At the r2SCAN level, an O vacancy with added S near the interface of amorphous SiO2 on amorphous InGaZnO4 (model 2) (6.6 Å into the amorphous InGaZnO4 from interface 1) (remark: one site in one model; not checked against measurements) shows a S binding energy at fixed charge state q = +1 (free-atom reference, positive = bound) of 4.20 eV, a S binding energy at fixed charge state q = 0 (free-atom reference, positive = bound) of 5.34 eV and an E_b(S) at E_F = E_C of a-InGaZnO4 (vs. free S atom, E_b > 0 means bound) of 5.34 eV.
At the r2SCAN level, O vacancy with added S near the amorphous HfO2/amorphous InGa3Zn2O8 interface (depth in a-InGa3Zn2O8 = 0.7 Å, relative to interface 1) (remark: one site in one model; a nearby site is lower; a lower state of another sort isn't counted; a lower structure may be missing; includes a wider rearrangement of the stack; not checked against measurements) shows a S binding energy at fixed charge state q = +2 (free-atom reference, positive = bound) of 2.92 eV, an E_b(S) at E_F = E_V of a-InGa3Zn2O8 (vs. free S atom, E_b > 0 means bound) of 5.84 eV, a binding energy with respect to atomic S (positive = exothermic binding) at E_F = E_V + E_g/2 of amorphous InGa3Zn2O8 of 4.13 eV and an E_b(S) at E_F = E_C of a-InGa3Zn2O8 (vs. free S atom, E_b > 0 means bound) of 3.48 eV.
According to HSE06, an O vacancy with added S near the interface of amorphous Al2O3 on amorphous In3GaZn2O8 (0.4 Å into the amorphous In3GaZn2O8 from interface 1) (remark: one site in one model; not checked against measurements) has a S binding energy at fixed charge state q = +1 (free-atom reference, positive = bound) of 3.23 eV and a S binding energy at fixed charge state q = 0 (free-atom reference, positive = bound) of 4.08 eV.
At the HSE06 level, O vacancy with added S near the amorphous HfO2/amorphous In2O3 interface (depth in a-In2O3 = 0.6 Å, relative to interface 1) (remark: one site in one model; a lower structure may be missing; not checked against measurements) shows an E_b(S) at E_F = E_C of a-In2O3 (vs. free S atom, E_b > 0 means bound) of 2.57 eV.
According to HSE06, O vacancy with added S near the amorphous HfO2/amorphous In3GaZn2O8 interface (depth in a-HfO2 = 0.1 Å, relative to interface 1) (remark: one site in one model; a lower structure may be missing; includes a wider rearrangement of the stack; not checked against measurements) has a S binding energy at fixed charge state q = +2 (free-atom reference, positive = bound) of 1.17 eV, an E_b(S) at E_F = E_V of a-In3GaZn2O8 (vs. free S atom, E_b > 0 means bound) of 4.19 eV and a binding energy with respect to atomic S (positive = exothermic binding) at E_F = E_V + E_g/2 of amorphous In3GaZn2O8 of 1.93 eV.
At the HISS level, an O vacancy with added S near the interface of SiO2 on Si3N4 (depth in a-Si3N4 = 0.2 Å, relative to interface 1) (remark: one site in one model; the defect moves or rebonds away from this site; not checked against measurements) shows an E_b(S) at E_F = E_V of a-Si3N4 (vs. free S atom, E_b > 0 means bound) of 3.85 eV.
According to HSE06, O vacancy with added S near the amorphous Al2O3/amorphous InGaZnO4 interface (depth in a-Al2O3 = 2.0 Å, relative to interface 1) (remark: one site in one model; a lower structure may be missing; not checked against measurements) has a S binding energy at fixed charge state q = +2 (free-atom reference, positive = bound) of 2.53 eV, an E_b(S) at E_F = E_V of a-InGaZnO4 (vs. free S atom, E_b > 0 means bound) of 2.53 eV, a binding energy with respect to atomic S (positive = exothermic binding) at E_F = E_V + E_g/2 of amorphous InGaZnO4 of 2.53 eV and an E_b(S) at E_F = E_C of a-InGaZnO4 (vs. free S atom, E_b > 0 means bound) of 3.51 eV.